hybrid DFT (HSE06) gives B on Si's site next to S on Si's site in diamond cubic Si [Fd-3m] (charge 0, spin 1/2, about C3v symmetry, nucleus: Si with 4 Si at 2.35 to 2.36 Å, 3.41 Å from the atom with the most spin, mean of 3 alike) (remark: probably depends on the cell's size; the isotropic part lacks core polarization) a principal ²⁹Si hyperfine value (smallest in size) of -33.0 MHz, a principal ²⁹Si hyperfine value (middle in size) of -35.1 MHz and a principal ²⁹Si hyperfine value (largest in size) of -39.4 MHz.